tetragonal Nb4O5(100)/cubic Nb(110) stack
functional: r2SCAN+rVV10
work of separation per unit area: 3.78 J m-2
shortest nearest-neighbour distance across the interface: 2.18 angstrom
work function difference (film minus the substrate): -0.38 eV

tetragonal TlSe(100)/orthorhombic Ag2O3(110) stack
functional: r2SCAN+rVV10
work of separation per unit area: 2.21 J m-2
shortest nearest-neighbour distance across the interface: 1.68 angstrom
interface dipole: -0.93 eV

Fm-3m ErSb(100) on P63/mcm Ti5Si3(10-10)
functional: r2SCAN+rVV10
work of separation per unit area: 2.43 J m-2
shortest nearest-neighbour distance across the interface: 2.66 angstrom
work function difference (film minus the substrate): 0.41 eV

R-3m CdCN2(01-12) on R-3 CaSnF6(01-12)
functional: r2SCAN+rVV10
work of separation per unit area: 0.48 J m-2
shortest nearest-neighbour distance across the interface: 2.36 angstrom
interface dipole: -0.30 eV